r2SCAN+U+rVV10 gives BaCoCl4 in I41/amd a largest on-site spin moment (sphere-integrated) of 2.59 Bohr magnetons.
r2SCAN + SOC gives Ca3ZnO4 in P4/mmm a valence-band spin splitting Δ_v of 0.00 meV, a valence-band spin-splitting coefficient α of 0.00 eV Å, a conduction-band spin splitting of 0.00 meV and a spin-splitting coefficient α for conduction electrons of 0.00 eV Å.
DFT-r2SCAN gives SrCaO2 in P4/mmm a mean Sr Bader volume of 16.0 Å3, a mean Ca Bader volume of 12.6 Å3 and a mean O Bader volume of 16.9 Å3.
DFT-r2SCAN gives Zr4TiZn in Cmmm a g(E_F) of 0.84 per eV per atom.
DFT-r2SCAN gives Ta4CuGe in P4/mcc a V/N of 16.3 Å3/atom.
DFT-r2SCAN predicts that ThPa2O6 in P-3m1 has a saturation magnetic polarisation J_s of 0.19 T and a P(E_F) of 98 %.
DFT-r2SCAN gives C5H4ClNO3S in P21/c a r²SCAN bandgap excluding SOC of 3.15 eV.
DFT-r2SCAN gives SrPtRuO6 in P312 an unsigned quadrupole coupling constant (QCC) of Ru of 22.6 MHz, a max. NQR freq. (Ru) of 6.79 MHz, an O-site V_zz of 7.55 ×10²¹ V/m², a η_Q(O) of 0.93, an unsigned quadrupole coupling constant (QCC) of O of 4.68 MHz and a max. NQR freq. (O) of 1.25 MHz.
r2SCAN+rVV10 gives Tl3Br2Cl in Immm a formation enthalpy of -1.00 eV atom⁻¹.
r2SCAN+rVV10 gives K2InBiO in P21/m a number of electrons in occupied 3p states per K atom of 6.0, an occupied K 3p band center relative to the valence band maximum of -14.56 eV, a number of electrons in occupied 5s states per In atom of 1.0, an occupied In 5s band center relative to the valence band maximum of -5.40 eV, a number of electrons in occupied 5p states per In atom of 1.5 and an occupied In 5p band center relative to the valence band maximum of -3.57 eV.
DFT-r2SCAN predicts that CuGaAlO4 in P4122 has a formation enthalpy of -2.12 eV atom⁻¹.
DFT-r2SCAN gives Mn2Pd8Te in C2/m an incompressibility of 149 GPa.
DFT-r2SCAN predicts that SrRhO2 in Cmcm has a wavelength of the dip in R(λ) of 480 nm and a reflectance at the dip of 13 %.
DFT-r2SCAN gives SrRhIrSn2 in P4/nmm an unscreened plasma frequency of 3.35 eV, an rms band velocity at the Fermi level of 4.61 ×10⁵ m/s, a product of electrical resistivity ρ and carrier mean free path λ of 21.7 ×10⁻¹⁶ Ω m², a lowest Drude plasma frequency of 2.00 eV, a maximum plasma energy ħω_p of 3.85 eV and a resistivity–mean free path product along the best axis of 16.5 ×10⁻¹⁶ Ω m².
DFT-HSE06 predicts that Na4ZrMo4O16 in I41/a has a computed minimum direct band gap of 5.11 eV and a computed fundamental gap including spin–orbit effects of 5.11 eV.
DFT-r2SCAN predicts that VMo2Cr in Fm-3m has a volume-normalized absorption cross section of a small nanosphere in water (400–700 nm) of 9.0 μm²/μm³ and a volume-normalized absorption cross section of a small nanosphere in water (700–1350 nm) of 3.7 μm²/μm³.